Computed values

Crystal; Symmetry; Case; Theory; Remark; Result
diamond (C); -; substitutional Hg (Hg_{C}), charge -1, spin 1/2, about C3v symmetry, nucleus: C with 4 C at 1.52 to 1.55 Å, 2.28 Å from the atom with the most spin, mean of 3 alike; r2SCAN on HSE06 geometries; -; net spin on the atom (in its Voronoi cell) 0.033 electrons
HfZrO₄; Pc; defect pair of a substitutional W impurity at the Hf site and a substitutional N impurity at the O site (W_{Hf}–N_{O}), polar orthorhombic phase, Hf and Zr in alternate (001) planes, charge 0, spin 1/2, on the O site with 2 Hf and 1 Zr at a mean 2.11 Å, about C1 symmetry, nucleus: W with 1 N at 1.77 Å and 5 O at 1.99 to 2.30 Å, part of the defect and with the most spin; PBEsol on HSE06 geometries; -; net spin on the atom (in its Voronoi cell) 0.704 electrons
hexagonal La2O3; P-3m1; N on O's site next to N on O's site, charge +3, spin 1/2, on the O site with 4 La at a mean 2.39 Å and the O site with 4 La at a mean 2.39 Å, about Ci symmetry, nucleus: La with 6 O at 2.34 to 2.71 Å and 1 N at 2.98 Å, 2.98 Å from the atom with the most spin, mean of 2 alike; r2SCAN on HSE06 geometries; -; net spin on the atom (in its Voronoi cell) 0.001 electrons
4H-SiC; -; Pt at an interstitial site (Ptᵢ), 4H polytype, charge -1, spin 1/2, about C1 symmetry, nucleus: Pt with 3 C at 2.01 to 2.30 Å and 5 Si at 2.13 to 2.60 Å, part of the defect, 2.13 Å from the atom with the most spin; r2SCAN on HSE06 geometries; -; net spin on the atom (in its Voronoi cell) 0.002 electrons
corundum (Al₂O₃); -; defect pair of a substitutional La impurity at the Al site and a substitutional Ga impurity at the Al site (La_{Al}–Ga_{Al}), charge -1, spin 1/2, about C1 symmetry, nucleus: Al with 6 O at 1.84 to 1.98 Å, 3.67 Å from the atom with the most spin; r2SCAN on HSE06 geometries; this charge is never the stable one; net spin on the atom (in its Voronoi cell) 0.002 electrons
cubic Y2O3; Ia-3; Sn on Y's site, charge -2, spin 1/2, on the Y site with 6 O at a mean 2.28 Å, about C3 symmetry, nucleus: Y with 6 O at 2.21 to 2.36 Å, 3.56 Å from the atom with the most spin, mean of 3 alike; r2SCAN on HSE06 geometries; this charge is never the stable one; net spin on the atom (in its Voronoi cell) 0.061 electrons
wurtzite AlN; -; substitutional Os impurity at the Al site (Os_{Al}), charge -2, spin 3/2, about C3v symmetry, nucleus: Os with 4 N at 2.10 to 2.21 Å, part of the defect and with the most spin; r2SCAN on HSE06 geometries; -; net spin on the atom (in its Voronoi cell) 1.922 electrons
zircon (ZrSiO₄); -; substitutional Y impurity at the Zr site (Y_{Zr}), charge +1, spin 1, about C1 symmetry, nucleus: Si with 4 O at 1.60 to 1.66 Å, 3.54 Å from the atom with the most spin; r2SCAN on HSE06 geometries; -; net spin on the atom (in its Voronoi cell) -0.009 electrons
m-ZrO₂; -; substitutional Os impurity at the Zr site (Os_{Zr}), charge +2, spin 1, about C1 symmetry, nucleus: Os with 7 O at 1.88 to 2.10 Å, part of the defect and with the most spin; PBEsol on HSE06 geometries; -; net spin on the atom (in its Voronoi cell) 1.182 electrons
α-quartz SiO₂; P3₂21; defect pair of a substitutional Zr impurity at the Si site and a substitutional Hf impurity at the Si site (Zr_{Si}–Hf_{Si}), charge +1, spin 1/2, about C1 symmetry, nucleus: Hf with 4 O at 1.90 to 2.08 Å, part of the defect, 2.08 Å from the atom with the most spin; PBEsol on HSE06 geometries; -; net spin on the atom (in its Voronoi cell) -0.004 electrons
monoclinic HfO₂; -; defect pair of a substitutional N impurity at the O site and a substitutional Ca impurity at the Hf site (N_{O}–Ca_{Hf}), charge -2, spin 1/2, on the O site with 4 Hf at a mean 2.20 Å, about C1 symmetry, nucleus: Hf with 6 O at 2.04 to 2.30 Å and 1 N at 2.14 Å, 2.14 Å from the atom with the most spin; r2SCAN on HSE06 geometries; -; net spin on the atom (in its Voronoi cell) -0.005 electrons
α-Ge; -; defect pair of a vacancy and substitutional Sb (V_{Ge}–Sb_{Ge}), at the measured lattice, charge -1, spin 1, about C3v symmetry, nucleus: Ge with 3 Ge at 2.48 to 2.50 Å, with the most spin, mean of 3 alike; HSE06; "the ground state is unsure; probably depends on the cell's size"; "net spin on the atom (in its Voronoi cell) 0.231 electrons; net s spin on the atom (in its PAW sphere) 0.047 electrons; net p spin on the atom (in its PAW sphere) 0.094 electrons; net d spin on the atom (in its PAW sphere) 0.002 electrons"